First-principles data

Within r2SCAN+rVV10, MnRuCl6 in C2/m is found to have an average of the 2 shortest interatomic distances from the Cl site of 2.420 Å.
Within PBEsol, orthorhombic Ag2BiAsSe4 in No. 74 is found to have a volume of 22.3 A^3/atom.
Within LDA, cubic Cs2SnF6 in No. 225 is found to have a volume of 17.6 A^3/atom.
Within r2SCAN+rVV10, C12H4I4O2S4 in P-1 (-0.5% biaxial strain in the (100) plane) is found to have a strain energy Es of 0.129 meV/atom and an average in-plane normal stress (+ tensile, − compressive) of -0.166 GPa.
Within AM05, trigonal Ag4Cu5Al3 in No. 156 is found to have a computed VBM–CBM gap of 0.00 eV.
Within PET-OMat-S (machine-learned potential), monoclinic Cr3Te4 is found to have a heat of formation of -0.19 eV atom⁻¹.
orthorhombic Mn3NP in No. 63 (spins ferromagnetic) was studied in r2SCAN, where its total magnetic moment per atom equals 1.66 Bohr magnetons per atom.
tetragonal BaYFeNiO5 in No. 99 was studied in r2SCAN, where its heat of formation equals -2.49 eV atom⁻¹.
Within AM05, Mn4HgO5 in I4/m (spins ferromagnetic) is found to have a density of states N(E) averaged over approximately EF ± 0.4 eV of 0.320 states/eV per atom, a spin polarization near the Fermi level of 61.55 % and a maximum spin magnetic moment on a single atom of 3.897 μB.
Within PBEsol, hexagonal Hf5Ga4 in No. 193 is found to have a volume of 18.3 A^3/atom.
Within optB88-vdW, trigonal NbW3S7Se in No. 156 (+1.5% biaxial strain in the (0001) plane) is found to have a density of states N(E) averaged over approximately EF ± 0.4 eV of 0.210 states/eV per atom.
Within CHGNet 0.3.0 (machine-learned potential), cubic Li3N in No. 221 is found to have a C11 of 65.43 GPa, a C12 of 24.67 GPa and a C44 of -2.12 GPa.
orthorhombic Mg2FeO4 in No. 65 (spins 120° spiral) was studied in LDA, where its density of states N(E) averaged over approximately EF ± 0.4 eV equals 0.491 states/eV per atom and its maximum spin magnetic moment on a single atom equals 1.629 μB.
trigonal InAl5PAs5 in No. 156 was studied in M05-2X, where its computed VBM–CBM gap equals 3.81 eV.
AgGaTe2 in Amm2 (-2.4% uniaxial strain along [010], other dimensions held) was studied in PBEsol, where its density of states N(E) averaged over approximately EF ± 0.4 eV equals 0.254 states/eV per atom, its strain energy Es equals 3.538 meV/atom and its uniaxial tensile stress (negative in compression) equals -1.544 GPa.
tetragonal CoPd3Ni4 in No. 139 was studied in r2SCAN (remark: without LO-TO splitting), where its maximum zone-center phonon frequency (no LO-TO splitting) equals 265 cm⁻¹.